Calculated properties

orthorhombic lead bromide in Pnnm by r2SCAN+rVV10 => average electron effective mass 0.45 m_e
orthorhombic Au2BaGeSe4 in I222 by PBE => average electron effective mass 0.52 m_e
tetragonal Ba3O4 in I4/mmm by r2SCAN => average electron effective mass 0.65 m_e
tetragonal KBeP (potassium beryllium phosphide) in P4/nmm by r2SCAN => average electron effective mass 0.48 m_e
TlAlSe2 in I4/mcm by r2SCAN => average electron effective mass 0.29 m_e
monoclinic thallium antimony sulfide in Pm by r2SCAN => average electron effective mass 0.36 m_e
triclinic Cr3S2ScSe4 in P-1 by r2SCAN => average electron effective mass 0.38 m_e
orthorhombic Br2CsGeI in Amm2 by r2SCAN+rVV10 => average electron effective mass 0.14 m_e
ThTe2Br2 in C2/m by r2SCAN+rVV10 => average electron effective mass 0.27 m_e
orthorhombic AsIn3Se3 in Pmm2 by r2SCAN+rVV10 => average electron effective mass 0.12 m_e
tetragonal Ba4OSb2 in I4mm by r2SCAN => average electron effective mass 0.27 m_e
Sr3ZnTa2O9 in P-3m1 by r2SCAN => average electron effective mass 0.87 m_e